Computed values

Calculations on gaseous CHF2CF2 (name: 1,1,2,2-tetrafluoroethyl radical) with binary-encounter-Bethe (BEB) theory on Hartree-Fock orbitals with an ωB97M-V threshold yield a maximum total electron-impact ionization cross section of 6.94 Å².

Calculations on gaseous Ag(PMe3) (name: (trimethylphosphine)silver) with binary-encounter-Bethe (BEB) theory on Hartree-Fock orbitals with an ωB97M-V threshold (remark: not checked against measurements; Hartree-Fock's electronic state may differ from DFT's) yield a maximum total electron-impact ionization cross section of 17.5 Å² and an electron impact energy at maximum σ_ion of 70 eV.

Calculations on gaseous Ni(CO)3(CNMe) (name: tricarbonyl(methyl isocyanide)nickel) with binary-encounter-Bethe (BEB) theory on Hartree-Fock orbitals with an ωB97M-V threshold (remark: not checked against measurements; its ionization threshold is unsure; Hartree-Fock's electronic state may differ from DFT's) yield a maximum total electron-impact ionization cross section of 16.4 Å² and an electron impact energy at maximum σ_ion of 102 eV.

With binary-encounter-Bethe (BEB) theory on Hartree-Fock orbitals with an ωB97M-V threshold, we obtain for gaseous MoF5Cl (name: chloropentafluoromolybdenum) (remark: not checked against measurements; Hartree-Fock's electronic state may differ from DFT's) a maximum total electron-impact ionization cross section of 10.3 Å² and an electron impact energy at maximum σ_ion of 112 eV.

With binary-encounter-Bethe (BEB) theory on Hartree-Fock orbitals with an ωB97M-V threshold, we obtain for gaseous MoCp2Br2 (name: dibromobis(cyclopentadienyl)molybdenum) (remark: not checked against measurements; Hartree-Fock's electronic state may differ from DFT's) a maximum total electron-impact ionization cross section of 34.7 Å² and an electron impact energy at maximum σ_ion of 68 eV.

Calculations on gaseous RhCp(NMe3) (name: (cyclopentadienyl)(trimethylamine)rhodium) with binary-encounter-Bethe (BEB) theory on Hartree-Fock orbitals with an ωB97M-V threshold (remark: not checked against measurements; Hartree-Fock's electronic state may differ from DFT's) yield a maximum total electron-impact ionization cross section of 28.4 Å² and an electron impact energy at maximum σ_ion of 74 eV.

Calculations on gaseous SnHBr3 (name: tribromohydridotin) with binary-encounter-Bethe (BEB) theory on Hartree-Fock orbitals with an ωB97M-V threshold (remark: not checked against measurements) yield a maximum total electron-impact ionization cross section of 15.2 Å² and an electron impact energy at maximum σ_ion of 62 eV.

With binary-encounter-Bethe (BEB) theory on Hartree-Fock orbitals with an ωB97M-V threshold, we obtain for gaseous iBu (name: isobutyl radical) a maximum total electron-impact ionization cross section of 10.8 Å².

Calculations on gaseous MoO(acac)2 (name: bis(acetylacetonato)oxomolybdenum) with binary-encounter-Bethe (BEB) theory on Hartree-Fock orbitals with an ωB97M-V threshold (remark: not checked against measurements; its ionization threshold is unsure; Hartree-Fock's electronic state may differ from DFT's) yield a maximum total electron-impact ionization cross section of 33.5 Å² and an electron impact energy at maximum σ_ion of 84 eV.

Calculations on gaseous WO2(NMe2)2 (name: bis(dimethylamido)dioxotungsten) with binary-encounter-Bethe (BEB) theory on Hartree-Fock orbitals with an ωB97M-V threshold (remark: not checked against measurements; Hartree-Fock's electronic state may differ from DFT's) yield a maximum total electron-impact ionization cross section of 20.9 Å² and an electron impact energy at maximum σ_ion of 84 eV.

Calculations on gaseous IrCp(CO)(PF3) (name: carbonyl(cyclopentadienyl)(trifluorophosphine)iridium) with binary-encounter-Bethe (BEB) theory on Hartree-Fock orbitals with an ωB97M-V threshold (remark: not checked against measurements; Hartree-Fock's electronic state may differ from DFT's) yield a maximum total electron-impact ionization cross section of 22.7 Å² and an electron impact energy at maximum σ_ion of 87 eV.

With binary-encounter-Bethe (BEB) theory on Hartree-Fock orbitals with an ωB97M-V threshold, we obtain for gaseous SeOF4 (name: tetrafluorooxoselenium) (remark: not checked against measurements) a maximum total electron-impact ionization cross section of 7.35 Å² and an electron impact energy at maximum σ_ion of 121 eV.